{"formula": "orthorhombic Sn2LaBa", "sg": "Cmcm", "xc": "DFT-r2SCAN", "elastic constant (C44) [GPa]": 25.1, "elastic constant (C55) [GPa]": 38.4, "elastic constant (C66) [GPa]": 22.0}
{"formula": "Cr3Pd7", "sg": "C2/m", "xc": "DFT-r2SCAN", "elastic constant (C46) [GPa]": 2.9}
{"formula": "triclinic FeTe6O13", "sg": "P-1", "xc": "r2SCAN+U", "elastic constant (C11) [GPa]": 75.5, "elastic constant (C12) [GPa]": 33.4, "elastic constant (C13) [GPa]": 29.4, "elastic constant (C22) [GPa]": 81.9, "elastic constant (C23) [GPa]": 23.3, "elastic constant (C33) [GPa]": 86.2}
{"formula": "tetragonal CuRhLaGe2", "sg": "I-4m2", "xc": "DFT-r2SCAN", "elastic constant (C11) [GPa]": 179, "elastic constant (C12) [GPa]": 69.5, "elastic constant (C13) [GPa]": 91.6, "elastic constant (C33) [GPa]": 150, "elastic constant (C44) [GPa]": 47.9, "elastic constant (C66) [GPa]": 32.5}
{"formula": "monoclinic NaNO", "sg": "P2_1/c", "xc": "DFT-r2SCAN", "elastic constant (C44) [GPa]": 19.0, "elastic constant (C55) [GPa]": 14.8, "elastic constant (C66) [GPa]": 33.6, "elastic constant (C15) [GPa]": -3.7, "elastic constant (C25) [GPa]": 5.3, "elastic constant (C35) [GPa]": -3.2}
{"formula": "orthorhombic ordered CaIn0.25Ga0.75", "sg": "Pmm2", "xc": "DFT-r2SCAN", "elastic constant (C44) [GPa]": 40.8, "elastic constant (C55) [GPa]": 21.0, "elastic constant (C66) [GPa]": 42.3}
{"formula": "Ba3Nb16O23", "sg": "Cmmm", "xc": "DFT-r2SCAN", "elastic constant (C44) [GPa]": 92.7, "elastic constant (C55) [GPa]": 102, "elastic constant (C66) [GPa]": 79.5}
{"formula": "monoclinic AlCuSeS", "sg": "Cc", "xc": "DFT-r2SCAN", "elastic constant (C11) [GPa]": 131, "elastic constant (C12) [GPa]": 38.8, "elastic constant (C13) [GPa]": 66.4, "elastic constant (C22) [GPa]": 131, "elastic constant (C23) [GPa]": 66.6, "elastic constant (C33) [GPa]": 111}